{"formula": "tetragonal Zr2CN", "sg": "P4/mmm", "xc": "r²SCAN", "V/N [Å³/atom]": 12.6}
{"formula": "rhombohedral YbSn2P2", "sg": "R-3m", "xc": "r²SCAN+rVV10", "V/N [Å³/atom]": 23.6}
{"formula": "rhombohedral Ga5Al3GeO14", "sg": "R3", "xc": "r²SCAN", "V/N [Å³/atom]": 10.0}
{"formula": "In8ZrRu(BO3)10", "sg": "P1", "xc": "r²SCAN", "V/N [Å³/atom]": 10.4}
{"formula": "monoclinic C3AsN3F8", "sg": "C2/c", "xc": "HSE06+D3", "V/N [Å³/atom]": 13.5}
{"formula": "orthorhombic Y5Co3", "sg": "Cmcm", "xc": "r²SCAN", "V/N [Å³/atom]": 23.9}
{"formula": "cubic Cs2AgNdCl6", "sg": "Fm-3m", "xc": "r²SCAN+rVV10", "V/N [Å³/atom]": 31.5}
{"formula": "LaAl2N3", "sg": "Cmc21", "xc": "r²SCAN", "V/N [Å³/atom]": 13.2}